RPBE//rev-vdW-DF2 gives SiH3SiH2 adsorbed on a CoSi(100) surface terminated by cobalt and silicon and already carrying 1.9 cyclopentadienyl ligands per square nanometer (A = 1.56 nm²) (remark: the same calculation in rev-vdW-DF2 missed its lab check on clean surfaces) a formation energy referenced to gas-phase SiH4 and H2 of -1.36 eV. r2SCAN predicts that the metal atom (of those within 4 Å) whose 1s level changes most at interstitial H (charge +1) in amorphous In-Ga-Zn-O (In:Ga:Zn = 3:1:1) (remark: such values missed their lab check; a learned potential made the glass) has an arithmetic mean of the unsigned ⁷¹Ga quadrupole couplings C_Q (eQV_zz/h) at 4 such gallium sites of 20.8 MHz, a smallest magnitude of the ⁷¹Ga quadrupole coupling constant C_Q over 4 sites where the metal is Ga of 16.1 MHz, a magnitude of the strongest ⁷¹Ga NMR quadrupolar coupling C_Q among 4 such Ga sites of 26.6 MHz and a ⁷¹Ga NMR C_Q magnitude spread (1σ, 4 sites where that atom is Ga) of 4.4 MHz. PW6B95-D3(BJ)//ωB97X-D3(BJ) predicts that the gas-phase reaction Sb(N(CH3)2)3 + BH3 → SbH(N(CH3)2)2 + BH2N(CH3)2 (remark: not checked against measurements) has a heat of reaction ΔH at 298 K of -156.7 kJ mol⁻¹. LAK on r2SCAN geometries predicts that an O atom (bonded to 1 Ga and 3 Zn at 1.85 to 2.08 Å) in amorphous In-Ga-Zn-O (In:Ga:Zn = 1:1:4) (defect-free, melt-quenched sample 6) (remark: such values missed their lab check; a learned potential made the glass) has an electric quadrupole coupling constant C_Q of the O-17 nucleus of 2.78 MHz. r2SCAN on HSE06 geometries predicts that the (Mg_Al + Si_Al) complex in alpha-alumina (space group R-3c) (charge -1, spin 1/2, about C1 symmetry, nucleus: Si with 3 O at 1.69 to 1.74 Å, part of the defect and with the most spin) (remark: this charge is never the stable one) has a Voronoi spin population of the atom of 0.522 electrons. HSE06 gives an O vacancy occupied by a single H atom in amorphous In-Sn-Zn-O (In:Sn:Zn = 3:1:2) (n = 12 electron-trap sites, E_F = E_CBM) (remark: a learned potential made the glass; not checked against measurements) a percentage of sites favoring the +1 charge state energetically of 100 %. r2SCAN ΔSCF on r2SCAN+rVV10 geometries predicts that a Cl atom (no bond to the surface; accepting 3 H bonds from O) of reacted SiCl4 (split into Cl3Si (on Hf and O) and Cl (with no bond to the surface)) on hydroxylated (-111) surface of monoclinic HfO2 (2.3 terminal OH/nm², 2.3 bridging OH/nm², 2.3 H2O/nm²) (adsorption density 0.76 nm⁻²) (remark: not checked against measurements; other products may be lower) has a Cl 2p3/2 XPS chemical shift referenced to the Cl atom bonded to Si in the free SiCl4 molecule of -4.49 eV, an initial-state contribution to the chlorine 2p3/2 chemical shift from chlorine bonded to silicon in SiCl4 vapour of -3.24 eV and a screening contribution to the Cl 2p3/2 binding energy shift with respect to Cl bound to Si in gaseous SiCl4 of -1.25 eV. r2SCAN+rVV10 predicts that the reaction 1/2 Br2(g) → Br(surface) on initially bare Al(100), after adsorbing 9.4 Br per nm² (1.27 nm² cell) (remark: this method missed its lab check; a rebuilt layer, which a real surface needn't reach) has a ΔE_r averaged over coverage from 0 to this value of -1.98 eV and a mean energy change of the reaction on going from 6.3 nm⁻² to this coverage of -1.88 eV. r2SCAN ΔSCF gives the (Be_Ga + Si_Ga) complex in β-gallium oxide (charge 0, on the Ga site with 4 O at 1.84 to 1.87 Å, atom: O with 1 Si at 1.64 Å, 1 Be at 1.78 Å and 1 Ga at 2.02 Å, 1.6 Å from the defect) (remark: such values missed their lab check) a ΔE_B(O 1s) relative to the same site in the perfect lattice of 0.31 eV, an O 1s core-level binding energy shift relative to the average over O sites in the perfect crystal of 0.43 eV, an initial-state contribution to the O 1s core-level shift relative to the same site in the perfect crystal of -0.09 eV and a final-state contribution to the O 1s core-level shift relative to the same site in the perfect crystal of 0.40 eV. r2SCAN gives one additional F atom incorporated in an amorphous Ir45Ta55 matrix (most stable site in one supercell, with Ta atoms at 2.13, 2.22 and 2.22 Å) (remark: a most stable site has a host atom moved to another place, and a lower one may have been missed; a learned potential made the glass) a lowest of the three normal-mode frequencies of fluorine in a rigid host of 211 cm^-1, a partial-Hessian vibrational frequency (only the F atom displaced, middle of three modes) of 312 cm^-1 and a vibrational frequency ν_max of F (highest of 3 modes, fixed host) of 377 cm^-1. r2SCAN with semicore states predicts that an O atom (bonded to 2 In and 1 Zn at 1.97 to 2.11 Å) in amorphous In-Ga-Zn-O (In:Ga:Zn = 2:3:1) (defect-free, melt-quenched sample 7) (remark: such values missed their lab check; a learned potential made the glass) has an electric quadrupole coupling constant C_Q of the O-17 nucleus of 3.70 MHz. PBEsol on rescaled r2SCAN geometries gives O_i in Al1 N1 Ti2 (space group P6_3/mmc) (P_H2O = P_H2 = 1 bar, solid solution only, compounds not considered) (remark: not checked against measurements; beyond the dilute limit, so only a formal value) a log10 of the equilibrium concentration of dissolved O in atoms per host atom at 100 °C of 12.8, a log10 of the equilibrium concentration of dissolved O in atoms per host atom at 400 °C of 5.9 and a log10 of the equilibrium concentration of dissolved O in atoms per host atom at 800 °C of 2.9. HSE06 predicts that a Si dangling bond (backed by two O and one Si) with added CH3 near the interface of SiO2 on Si(110) (d_int = 1.4 Å (in a-SiO2, from interface #1)) (remark: one site in one model) has a total spin moment in charge state 0 of 0.00 μ_B. DD-RSH-CAM gives As_i in ordered In0.5Al0.5P (space group P-4m2) (remark: a lower state may be missing; a charge may not be stable; a further charge may be stable; this method missed its lab check) a highest thermodynamically stable charge state of 3 e. r2SCAN predicts that Pt substituted at the Pd position in non-crystalline Pd80Si20 (site average) (remark: not checked against measurements; a learned potential made the glass) has an E_f of the substitutional defect relative to bulk Pt and bulk Pd of -0.01 eV. HSE06 predicts that Fe on Ga's site next to interstitial Li in wurtzite GaN (space group P63mc) (charge +1, spin 5/2, about Cs symmetry, nucleus: N with 3 Ga at 1.94 to 1.95 Å and 1 Fe at 1.96 Å, 1.96 Å from the atom with the most spin, mean of 2 alike) has a nitrogen-14 hyperfine interaction tensor eigenvalue closest to zero of 3.76 MHz, a nitrogen-14 hyperfine interaction tensor eigenvalue with the middle absolute value of 3.92 MHz, a largest-magnitude principal component of the nitrogen-14 hyperfine interaction of 6.88 MHz and a core-polarization contribution to the ¹⁴N isotropic hyperfine coupling constant of -1.57 MHz. ωB97M-V with measured sublimation enthalpies predicts that the reaction 1/3 [CuCl]3(g) + 1/6 (CH3)3CNH2(g) → Cu(s) + 1/6 CH3CCH(g) + 1/6 HCN(g) + HCl(g) (remark: this method missed its lab check) has a heat of reaction at 298 K (ΔH) of 0.75 eV. HSE06 on r2SCAN geometries gives a Ga atom (bonded to 4 O; 3.10 Å from the defect) at interstitial H (charge -1; as H on metal; nearest metals Ga at 1.6 Å, Ga at 2.0 Å, Ga at 2.5 Å, Ga at 3.1 Å and Zn at 3.4 Å) in amorphous oxide of Ga and Zn in the atomic ratio 2:1 (remark: such values missed their lab check; a learned potential made the glass; usually not the lowest form at this charge) a ⁷¹Ga quadrupolar coupling constant C_Q of -13.8 MHz. r2SCAN gives a Zn atom (bonded to 4 O; 3.94 Å from the defect) at interstitial H (charge -1; as a hydroxyl; nearest metals Ga at 2.4 Å, Ga at 2.5 Å, Ga at 2.9 Å, Ga at 3.0 Å and Ga at 3.2 Å) in amorphous oxide of Ga and Zn in the atomic ratio 5:1 (remark: such values missed their lab check; a learned potential made the glass; metals trap two of the electrons; includes a lasting rearrangement of the glass) a ⁶⁷Zn C_Q of -26.1 MHz and an electric-field-gradient (EFG) asymmetry η of 0.12. harmonic transition-state theory on optB88-vdW//rev-vdW-DF2 gives the reaction HCHO* → HCO* + H* on Rh(111) precovered with 11.9 F per nm² (1.01 nm² cell) (remark: the same calculation in rev-vdW-DF2 missed its lab check on clean surfaces' barriers; the barrier may be too high, as the path starts above the reactants' lowest state; any barrier to entering the layer is left out; only an estimate, as no saddle converged) a log10 of the reactive sticking coefficient at 300 °C, neglecting site blocking by the layer of -5.0. rev-vdW-DF2 gives a single Al adatom on monolayer h-BN (remark: the same calculation in r2SCAN+rVV10 missed its lab check on metal adatoms) an adsorption energy relative to the free atom (negative = bound) of -0.323 eV. RPBE-D3(0) on r2SCAN+rVV10 geometries predicts that one Si atom on free-standing monolayer 1H-MoS2 lacking two S atoms, one from each face and as near each other as possible (at the maximum of the minimum-energy path through the sheet) (remark: bonds of the sheet break open) has a total magnetic moment μ_tot (spin contribution) of 4 μ_B. r2SCAN gives Mo on In's site next to interstitial O in bixbyite In2O3 (space group Ia-3) (charge +1, C1 symmetry, local vibrational mode: the 5th highest of 6, mostly of atoms other than the defect's O) (remark: its lab check passed, but had no case like this; may lie within the host's longitudinal optical band) a ν_harm(¹⁸O) − ν_harm(¹⁶O) for isotopic substitution of the defect O of -2.8 cm^-1. HSE06 ΔSCF on r2SCAN+rVV10 geometries predicts that a W atom (in a molecule with no bond to the surface; bonded to 6 C) of intact adsorbed W(CO)6 on non-crystalline InGaZnO4 carrying 6.9 OH per nm² of surface (adsorption density 0.86 nm⁻²) (remark: its lab check passed, but had no case like this; one small patch, and a learned potential made the glass; the surface is metastable, as it has a lower form; its calibration, in a metal, may not carry over; less sure for a transition metal in a compound) has a binding energy E_b of the tungsten 4f7/2 level with respect to the vacuum level of the surface without adsorbates (calibrated to one measured line) of 36.68 eV.